## reaction Ni(dmap)2* → Ni(dmap)* + dmap* on Al/Ni-terminated NiAl(110) precovered with 1.2 dmap per nm², 1.64 nm² cell, dmap: 1-dimethylamino-2-propoxide
harmonic transition-state theory on optB88-vdW//rev-vdW-DF2 results
remark: the same calculation in rev-vdW-DF2 missed its lab check on clean surfaces' barriers; the layer has a lower arrangement that the search missed; the search may have missed a lower arrangement of the layer; any barrier to entering the layer is left out; may be too fast, as any rise to the separated fragments isn't counted; DFT didn't follow the whole path
log10(reaction probability per collision from the gas) at 300 °C, site blocking by the layer ignored: 0.0

## reaction Ru(C6H6)(tmm)* → Ru(CH2C(CH)CH2)(C6H6)* + H* on Ru(0001) precovered with 7.5 CO per nm², 1.59 nm² cell, tmm: trimethylenemethane
harmonic transition-state theory on rev-vdW-DF2 results
remark: this method missed its lab check on clean surfaces' barriers; any barrier to entering the layer is left out; may be too fast, as any rise to the separated fragments isn't counted
log10(reaction probability per collision from the gas) at 300 °C, site blocking by the layer ignored: 0.0

## the reaction Ir(MeCp)(chd)* → Ir(cyclo[C(CH2)CHCHCHCH])(chd)* + H* on Ir(100), chd: 1,3-cyclohexadiene
harmonic transition-state theory on r2SCAN+rVV10//rev-vdW-DF2 results
remark: the same calculation in rev-vdW-DF2 missed its lab check on barriers
log10 γ at 300 °C, γ = reaction probability per gas-surface collision: 0.0

## reaction Co(EtCp)2* → Co(cyclo[C(CHCH3)CHCHCHCH])(EtCp)* + H* on Si-terminated CoSi2(111) precovered with 4.7 I per nm², surface cell area 1.49 nm²
harmonic transition-state theory on rev-vdW-DF2 results
remark: this method missed its lab check on clean surfaces' barriers; may be too fast, as any rise to the separated fragments isn't counted
log10(reaction probability per collision from the gas) at 300 °C, site blocking by the layer ignored: -2.1

## Si2H6* → SiH3SiH2* + H*, Ni/Si-terminated NiSi(111), 1.3 iPr-amd nm⁻² precoverage, 1.54 nm² cell, iPr-amd: N,N'-diisopropylacetamidinate
harmonic transition-state theory on rev-vdW-DF2 results
remark: this method missed its lab check on clean surfaces' barriers; the layer rearranges into a higher form than its reference, and a lower one may exist; the barrier may be far too high, as the top wasn't joined to the reactant; any barrier to entering the layer is left out; no saddle, as the path falls straight to the products
log10(reaction probability per collision from the gas) at 300 °C, site blocking by the layer ignored: -1.4

## reaction IrCl3* → IrCl2* + Cl* on Si-terminated IrSi(011) (axes b < a < c) precovered with 3.8 N(CH3)2 per nm², surface cell area 1.57 nm²
harmonic transition-state theory on r2SCAN+rVV10//rev-vdW-DF2 results
remark: the same calculation in rev-vdW-DF2 missed its lab check on clean surfaces' barriers; the saddle has no imaginary mode on a rigid slab; the layer rearranges into a higher form than its reference, and a lower one may exist; an earlier saddle may be higher; may be too fast, as any rise to the separated fragments isn't counted
log10(reaction probability per collision from the gas) at 300 °C, site blocking by the layer ignored: 0.0

## reaction Rh(MeCp)(chd)* → Rh(chd)* + (MeCp)* on Rh(111) precovered with 7.6 O per nm², 1.57 nm² cell, chd: 1,3-cyclohexadiene
harmonic transition-state theory on rev-vdW-DF2 results
remark: this method missed its lab check on clean surfaces' barriers; the layer has a lower arrangement that the search missed; the search may have missed a lower arrangement of the layer; any barrier to entering the layer is left out; may be too fast, as any rise to the separated fragments isn't counted
log10(reaction probability per collision from the gas) at 300 °C, site blocking by the layer ignored: -3.9

## elementary step CpAl(CH3CH(CH2)CH3)2* → CpAl(CH3CH(CH2)CH3)* + CH3CH(CH2)CH3* over RuAl(110) with mixed Al/Ru termination
harmonic transition-state theory on r2SCAN+rVV10//rev-vdW-DF2 results
remark: the same calculation in rev-vdW-DF2 missed its lab check on barriers; the barrier may be too low, as DFT didn't follow the whole path; the slab's lower magnetic state isn't used
log10 γ at 300 °C, γ = reaction probability per gas-surface collision: 0.0

## decomposition of surface-bound (CH3)2NNH2 to surface-bound CH3N(CH2)NH2 and H on Mo(110) with 1.7 coadsorbed C6H6 per nm², surface cell area 1.75 nm²
harmonic transition-state theory on RPBE//rev-vdW-DF2 results
remark: any barrier to entering the layer is left out; may be too fast, as any rise to the separated fragments isn't counted
log10(reaction probability per collision from the gas) at 300 °C, site blocking by the layer ignored: -9.2

## reaction AlH3(N(CH3)3)* → AlH2(N(CH3)3)* + H* on Al/Rh-terminated RhAl(110) precovered with 15.8 Rh per nm², surface cell area 1.01 nm²
harmonic transition-state theory on rev-vdW-DF2 results
remark: this method missed its lab check on clean surfaces' barriers; may be too fast, as any rise to the separated fragments isn't counted
log10 γ at 300 °C, γ = reaction probability per gas-surface collision: 0.0

## SiH2Cl2* → SiH2Cl* + Cl*, Co/Si-terminated CoSi(100), 3.2 Me-amd nm⁻² precoverage, 1.56 nm² cell, Me-amd: N,N'-dimethylacetamidinate
harmonic transition-state theory on rev-vdW-DF2 results
remark: this method missed its lab check on clean surfaces' barriers; the layer has a lower arrangement that the search missed; any barrier to entering the layer is left out
log10(reaction probability per collision from the gas) at 300 °C, site blocking by the layer ignored: -4.9

## the reaction Cu(hfac)(cod)* → Cu(CF3C(O)CC(CF3)O)(cod)* + H* on Al-terminated θ-CuAl2(001) precovered with 3.8 C2H5 per nm², 1.83 nm² cell, cod: 1,5-cyclooctadiene, hfac: hexafluoroacetylacetonate
harmonic transition-state theory on r2SCAN+rVV10//rev-vdW-DF2 results
remark: the same calculation in rev-vdW-DF2 missed its lab check on clean surfaces' barriers; the surface itself rearranges; the layer rearranges into a higher form than its reference, and a lower one may exist; may be too fast, as any rise to the separated fragments isn't counted
log10(reaction probability per collision from the gas) at 300 °C, site blocking by the layer ignored: -0.7

## the reaction Al(CH3)3* → Al(CH3)2* + CH3* on Al-terminated Al3Ti(110) precovered with 15.0 F per nm², 1.4 nm² cell
harmonic transition-state theory on r2SCAN+rVV10//rev-vdW-DF2 results
remark: the same calculation in rev-vdW-DF2 missed its lab check on clean surfaces' barriers; the layer has a lower arrangement that the search missed; the saddle has no imaginary mode on a rigid slab; the surface itself rearranges; may include a further rebuilding of the surface; any barrier to entering the layer is left out; the saddle is mainly another motion than the bond's breaking
log10(reaction probability per collision from the gas) at 300 °C, site blocking by the layer ignored: -3.4

## reaction AlH3(N(CH3)3)* → AlH2(N(CH3)3)* + H* on Al/Ir-terminated IrAl(110) precovered with 6.8 Cl per nm², surface cell area 1.02 nm²
harmonic transition-state theory on RPBE//rev-vdW-DF2 results
remark: the saddle has no imaginary mode on a rigid slab; any barrier to entering the layer is left out; may be too fast, as any rise to the separated fragments isn't counted
log10(reaction probability per collision from the gas) at 300 °C, site blocking by the layer ignored: 0.0

## reaction Ti(N(CH3)2)2Cl2* → Ti(N(CH3)2)2Cl* + Cl* on Al-terminated γ-TiAl(110) precovered with 7.3 Cl per nm², surface cell area 1.37 nm²
harmonic transition-state theory on r2SCAN+rVV10//rev-vdW-DF2 results
remark: the same calculation in rev-vdW-DF2 missed its lab check on clean surfaces' barriers; the layer has a lower arrangement that the search missed; the saddle has no imaginary mode on a rigid slab; the surface itself rearranges; counts from the reactant's rearranged layer; the top may be too high, as its layer is in a higher form than the reactant's; the search may have missed a lower arrangement of the layer; may include a further rebuilding of the surface; the layer is metastable; any barrier to entering the layer is left out; the slab's lower magnetic state isn't used; may be too fast, as any rise to the separated fragments isn't counted
log10(reaction probability per collision from the gas) at 300 °C, site blocking by the layer ignored: -6.3

## SiCl2* ⟶ SiCl* + Cl* on a 4.4 nm⁻² Cl-precovered, Si-terminated Mo3Si(110) surface, surface cell area 1.35 nm²
harmonic transition-state theory on rev-vdW-DF2 results
remark: this method missed its lab check on clean surfaces' barriers; any barrier to entering the layer is left out
log10(reaction probability per collision from the gas) at 300 °C, site blocking by the layer ignored: 0.0